Q: What does PBEsol give for neutral interstitial scandium in NiSc7I12 [R-3, No. 148] (40-atom cell, chemical potentials of the pure elements) (remark: doubtful)?
A: The formation energy is 0.74 eV.

Q: What does N12 give for a substitutional cadmium atom in Cu (copper) (1-in-27 replacement) (remark: doubtful)?
A: The energy of substitution is 0.38 eV.

Q: What does r2SCAN+rVV10 give for the (110) surface of In2AlP3 [Cmc21] (8.0 Å film)?
A: The electron affinity (EA) is 3.64 eV.

Q: What does mBEEF give for Mg2Cd2Hg4Te3Se5 [I4mm]?
A: The near-Fermi-level density of states (DOS, window half-width ≈ 0.4 eV) is 0.370 states/eV per atom.

Task: estimate the r2SCAN+rVV10 result for copper substituting for platinum in PtRh7 [Fm-3m, No. 225] (1-in-4 replacement).
Answer: near-Fermi-level density of states (DOS, window half-width ≈ 0.4 eV) 1.329 states/eV per atom

Q: What does r2SCAN+D3(BJ) give for bismuth substituting for tin (next to 4 S and 2 Te) in a sheet of ordered SnS1.5Te0.5 (1-in-12 replacement) (remark: doubtful)?
A: The total spin magnetic moment of the cell is 0.500 μ_B and the maximum spin magnetic moment on a single atom is 0.080 μ_B.

Q: What does TASK give for rhenium substituting for zinc (site 1 of 2) in black zinc diphosphide (1-in-8 replacement)?
A: The theoretical ε(lowest unoccupied) − ε(highest occupied) is 0.000 eV.

Q: What does r2SCAN+D3(BJ) give for a two-dimensional (2D) nanosheet of ordered ScSbSe1.5Te1.5 [Cm, No. 8] (3 ML) (remark: doubtful)?
A: The work function φ is 4.00 eV.

Q: What does r2SCAN give for a neutral vacancy on the aluminum sublattice (12-fold site) in Al5CoSc [P4/mmm, No. 123] (28-atom supercell)?
A: The average outward relaxation of the first-neighbor shell around the defect is -0.002 Å and the largest displacement magnitude among host-lattice atoms is 0.027 Å.

Q: What does HSE06 give for the (110) surface of Rb2NaCrF6 [Fm-3m] (11.9 Å film)?
A: The ionisation energy is 6.85 eV.

Task: estimate the PBEsol result for Sn4Al(001) surface [Ccce, No. 68] (6.6 Å thin film).
Answer: surface energy per unit area 0.56 J/m2

Task: estimate the rMGGAC result for a two-dimensional (2D) nanosheet of ordered AuBr0.5I0.5 (remark: doubtful).
Answer: ionisation energy 5.12 eV

Q: What does MS1 give for SrSO2 [Aea2, No. 41] (remark: doubtful)?
A: The effective mass of electrons is 5.13 m0.

Task: estimate the PBEsol result for a neutral vacancy on the platinum sublattice (site 2 of 3) in CuPt4Y2Ge3 [P-4m2, No. 115] (30-atom cell, chemical potentials of the pure elements).
Answer: formation energy 1.10 eV

Q: What does r2SCAN give for bismuth substituting for titanium in NbTiK2O6 [P4mm, No. 99] (1-in-4 replacement)?
A: The energy of substitution is 6.12 eV.

Task: estimate the r2SCAN result for manganese substituting for silver in AlAgSiSe4 [I-4, No. 82] (1-in-5 replacement).
Answer: energy of substitution 0.32 eV

Q: What does PBEsol give for L12 CuPd3?
A: The near-Fermi-level density of states (DOS, window half-width ≈ 0.2 eV) is 0.985 states/eV per atom, the G_H is 64.77 GPa, the Hill-averaged Young's modulus is 175.0 GPa, the C11 is 248.5 GPa, the C12 is 169.7 GPa and the C44 is 90.30 GPa.

Q: What does r2SCAN give for AcKSeTe(11-20) surface [R3m, No. 160] (4.6 Å thin film)?
A: The electron affinity (EA) is 2.05 eV.

Task: estimate the r2SCAN result for a neutral boron-on-platinum antisite (12-fold site) in Pt3LaB [Pm, No. 6] (30-atom cell, chemical potentials of the pure elements).
Answer: formation energy 3.25 eV

Task: estimate the r2SCAN result for K3Sb2 [C2/c, No. 15].
Answer: near-Fermi-level density of states (DOS, window half-width ≈ 0.4 eV) 0.692 states/eV per atom

Q: What does GAM give for the (001) surface of Y4PdNi [C2/c] (5.1 Å film)?
A: The near-Fermi-level density of states (DOS, window half-width ≈ 0.2 eV) is 1.218 states/eV per atom.

Task: estimate the r2SCAN+rVV10 result for gold substituting for silver in Cu4AgTi3 [Pmm2, No. 25] (1-in-4 replacement).
Answer: near-Fermi-level density of states (DOS, window half-width ≈ 0.4 eV) 0.744 states/eV per atom

Q: What does HSE06 give for the (110) surface of Sc5Pd4Au [P4/mmm] (9.2 Å film)?
A: The theoretical bandgap energy is 0.00 eV.

Q: What does PBEsol give for ordered CaPbTe1.5S0.5 [I4/mmm, No. 139] (remark: doubtful: the cell and its end members may not have kept one structure)?
A: The energy relative to the composition-weighted average of CaPbTe2 and CaPbS2 in their P4/mmm forms is 44.03 meV/atom.